First-principles data

Compound; System; Theory; Remark; Core-level O 1s binding-energy shift (relative to its element's mean in the defect-free film) [eV]
a-InZnO (In:Zn = 1:5); O atom (neighbours Zn at 1.99 Å (which has 4 O), Zn at 2.02 Å (4 O), Zn at 2.05 Å (4 O), Zn at 2.20 Å (4 O)), melt-quench model no. 5, without defects; r2SCAN ΔSCF; "not checked against measurements; a learned potential made the glass"; -0.15
a-InGaZnO (In:Ga:Zn = 3:1:1); "O atom (of a hydroxyl; neighbours Zn at 2.01 Å (which has 4 O), In at 2.12 Å (4 O), Zn at 2.18 Å (5 O); H at 1.013 Å; 1.01 Å from the defect) at interstitial H (charge -1; as a hydroxyl; nearest metals In at 2.3 Å, Zn at 2.3 Å, Zn at 2.6 Å, In at 2.7 Å and In at 2.8 Å)"; LAK ΔSCF on r2SCAN geometries; "a learned potential made the glass; it may ionize in a larger cell; metals trap two of the electrons, and in HSE06 such forms are almost never as stable as charge +1; without the cell's charged background, about 0.2 eV higher per unit of positive charge"; 1.57